| Crystal | Symmetry | Case | Theory | Mean distance to the nearest neighbour [Å] | Distance between the film's outermost nuclei [Å] | Shortest distance between two atoms [Å] |
|---|---|---|---|---|---|---|
| (0001)-oriented CoNi$_3$ surface | P6$_3$/mmc, hexagonal | thickness t = 4.0 Å | DFT-PBEsol | 2.378 | 1.957 | 2.378 |